DFT results

compound; symmetry; functional; remark; result
SnPtO4; I4_1md, no. 109; SevenNet-l3i5 (machine-learned potential); -; V/N 12.0 Å³ per atom
Sc3CuAl3Si2; P-62m, no. 189; r²SCAN; -; V/N 16.7 Å³ per atom
Ga3Al2P4Sb; R3m; r²SCAN; doubtful; effective mass of electrons 0.21 m_e
PbCd2Te3; Cc, no. 9; LDA; -; calculated band gap 1.17 eV
MgAgZn2; I4/mmm, no. 139; BEEF-vdW; -; "DOS within ~0.2 eV of E_F 0.325 states/eV per atom; average electron speed at the Fermi level 10.25 10⁵ m/s"
CdGeTeO6; P312, no. 149; BEEF-vdW; -; bulk modulus B_0 112 GPa
Ba2RuBO6; Fm-3m, no. 225; HSE06; "not the ground state; without LO-TO splitting"; highest-frequency Γ mode without LO–TO splitting 669 cm-1
GaGeS; R-3m, no. 166; HSE06; -; calculated band gap 0.72 eV